crystal; symmetry; theory; result
VBa2H6; Fm-3m; DFT-r2SCAN; "electrons per atom (filled shells, Ba 5p) 6.0; band centre from the valence band top (filled shells, Ba 5p) -13.09 eV; electrons per atom (filled shells, V 3d) 4.0; band centre from the valence band top (filled shells, V 3d) -0.82 eV; electrons per atom (filled shells, H 1s) 1.5; band centre from the valence band top (filled shells, H 1s) -2.95 eV"
Au8Nb; I4/mmm; DFT-r2SCAN; volume 17.6 Å³/atom
VFeEu2O6; P2_1/c; r2SCAN+U; states at the Fermi level 0.97 per eV per atom
OsRuLa2P2O2; P-4m2; DFT-r2SCAN; "interband ε2 (3 eV) 8.5; interband ε2 (5 eV) 5.0"
AsS5F; P1; r2SCAN+rVV10; "electrons per atom (filled shells, As 4s) 1.7; band centre from the valence band top (filled shells, As 4s) -9.87 eV; electrons per atom (filled shells, As 4p) 2.1; band centre from the valence band top (filled shells, As 4p) -4.29 eV; electrons per atom (filled shells, S 3p) 3.9; band centre from the valence band top (filled shells, S 3p) -3.62 eV"
C14H20CuN4O12Zn; P-1; r2SCAN+rVV10; "electrons per atom (filled shells, N 2p) 4.1; band centre from the valence band top (filled shells, N 2p) -6.15 eV; electrons per atom (filled shells, H 1s) 0.5; band centre from the valence band top (filled shells, H 1s) -6.87 eV; electrons per atom (filled shells, Cu 3d) 9.3; band centre from the valence band top (filled shells, Cu 3d) -2.25 eV"
Zn2SbBr; I-42d; r2SCAN+rVV10; volume 27.8 Å³/atom
C2H5O3Re; P21/c; r2SCAN+rVV10; elastic constant (C46) 1.7 GPa